formula  functional  result
Cl/H-terminated Si surface made up of Cl-Si-Si-H dimers  VASP (PBE, half hole)  left-atom Si 2p core level shift 0.83 eV; Si 2p XPS shift of the right-hand atom 0.19 eV
+1.5% strained surface of Br–Si–CH$_2$–Si–CH$_3$ dimers  VASP (PBE, half hole)  left-atom Si 2p core level shift 0.55 eV